| Crystal | Space group | Case | Functional | Mean density of states in a window of roughly ±0.4 eV centred on EF [states/eV per atom] |
|---|---|---|---|---|
| Ti₂CN | R3̄m | W-on-Ti substitution (next to 6 N), doped with 6.25% tungsten | PBEsol | 0.326 |
| CoTiSi | P31m | Bi-on-Si substitution (next to 3 Co and 6 Ti), 1 out of 9 | LDA | 0.790 |
| MoSnCu₂S₆ | R3 | - | RPBE | 0.380 |
| PdPt₃GeSi₃ | Pm | neutral vacancy on the Pt sublattice (next to 1 Ge, 2 Pd, 2 Pt and 5 Si), periodic cell with 32 atoms | PBEsol | 0.266 |